Simulation summary

- TiNiPd2 [P4/mmm]: r²SCAN average volume per atom 13.7 Å³ per atom
- Ag2CdO4 [I41/a]: SevenNet-0 (machine-learned potential) average volume per atom 12.9 Å³ per atom